Simulation summary

1. SrCa2Zn9 (R-3m, no. 166): WC computed band-gap energy 0.00 eV
2. Pt4NiAg (P4/mmm, no. 123), (110) face, thickness t = 7.8 Å: HSE03 computed band-gap energy 0.00 eV
3. Fe7Ir (I4/mmm), (100) surface, 8.0 Å film: r2SCAN+rVV10 computed band-gap energy 0.00 eV
4. TaRh8 (I4/mmm, no. 139): WC computed band-gap energy 0.00 eV
5. CoFCl (P21/m, no. 11): HSE06 computed band-gap energy 4.37 eV
6. tetragonal CsO2: PBEsol computed band-gap energy 0.00 eV
7. YbMgGe (Pnma, no. 62), (100) face, thickness t = 3.6 Å: PBEsol (remark: doubtful: the gap is so narrow that the bands may be crossed or inverted) computed band-gap energy 0.04 eV
8. Sc4CNO2 (I4/mmm), (100) surface, 6.7 Å film: HISS computed band-gap energy 0.00 eV